DFT results

r²SCAN run on K3NpO2F5 in I4_1/a, #88 finished: nearest neighbours (Np–O) = 1.80 Å, nearest neighbours (Np–F) = 2.23 Å, nearest neighbours (K–F) = 2.53 Å
r²SCAN run on RaSiO3 in P2_12_12_1, #19 finished: nearest neighbours (Si–O) = 1.60 Å, nearest neighbours (Ra–O) = 2.71 Å
r2SCAN+U run on Na9U3Si4O20F2 in P2/m finished: nearest neighbours (Si–O) = 1.61 Å, nearest neighbours (U–O) = 1.85 Å, nearest neighbours (Na–F) = 2.21 Å, nearest neighbours (Na–O) = 2.29 Å
r2SCAN+U run on CaMnB2O5 in P2_1/c, #14 finished: nearest neighbours (B–O) = 1.35 Å, nearest neighbours (Mn–O) = 2.14 Å, nearest neighbours (Ca–O) = 2.34 Å
r²SCAN run on CeMgN2 in Pnma finished: nearest neighbours (Mg–N) = 2.14 Å, nearest neighbours (Ce–N) = 2.36 Å
r²SCAN run on ZrTiAs in Pnma, #62 finished: nearest neighbours (Ti–As) = 2.59 Å, nearest neighbours (Zr–As) = 2.78 Å
r2SCAN+U run on Fr2LiPuBr6 in Fm-3m finished: nearest neighbours (Li–Br) = 2.77 Å, nearest neighbours (Pu–Br) = 2.87 Å, nearest neighbours (Fr–Br) = 3.99 Å
r²SCAN run on Ca2ScPt4Si3 in P-4m2 finished: nearest neighbours (Pt–Si) = 2.36 Å, nearest neighbours (Sc–Pt) = 2.62 Å, nearest neighbours (Ca–Pt) = 3.18 Å
r²SCAN run on KF3 in P2_12_12_1, #19 finished: nearest neighbours (F–F) = 1.69 Å, nearest neighbours (K–F) = 2.63 Å
r²SCAN run on Zr(Se2O5)(SeO4) in Cc, #9 finished: nearest neighbours (Se–O) = 1.61 Å, nearest neighbours (Zr–O) = 2.06 Å
r²SCAN run on Er2Co2Al in Immm, #71 finished: nearest neighbours (Co–Co) = 2.27 Å, nearest neighbours (Co–Al) = 2.54 Å, nearest neighbours (Er–Co) = 2.88 Å
r2SCAN+rVV10 run on Sr2ZnBiSb in P2_1/m, #11 finished: nearest neighbours (Zn–Sb) = 2.69 Å, nearest neighbours (Zn–Bi) = 2.87 Å, nearest neighbours (Sr–Zn) = 3.18 Å
r²SCAN run on La2ZrAg in P4/mmm finished: nearest neighbours (La–Ag) = 3.30 Å, nearest neighbours (La–Zr) = 3.46 Å
r2SCAN+rVV10 run on C10H10F2S2 in P-1 finished: nearest neighbours (C–H) = 1.08 Å, nearest neighbours (C–F) = 1.34 Å, nearest neighbours (C–C) = 1.38 Å, nearest neighbours (C–S) = 1.81 Å
r²SCAN run on Ca2AlO4 in I4/mmm, #139 finished: nearest neighbours (Al–O) = 1.85 Å, nearest neighbours (Ca–O) = 2.28 Å
r2SCAN+rVV10 run on RbCdScSe3 in P2_1/m, #11 finished: nearest neighbours (Cd–Se) = 2.57 Å, nearest neighbours (Sc–Se) = 2.62 Å, nearest neighbours (Rb–Se) = 3.39 Å